Computed values

| crystal | space group | case | method | remark | result |
|---|---|---|---|---|---|
| Al₇P₆As | #160 | neutral vacancy on the aluminum sublattice (V_Al) (site 6 of 7), 56-atom host supercell | HSE06 | doubtful: the moment doesn't fit the electron count, so bands are partly filled on this k-mesh | calculated largest E_g near the Fermi energy 0.921 eV; calculated electronic gap between occupied and empty levels 0.000 eV; total magnetization of the cell 1.5 μ_B; maximum local spin moment 0.316 μ_B |
| Al₂ReMn₃ | #38 | - | PBEsol | doubtful: it relaxed to a cell whose proportions differ from the given one's by over 8% | bulk modulus B_0 235 GPa |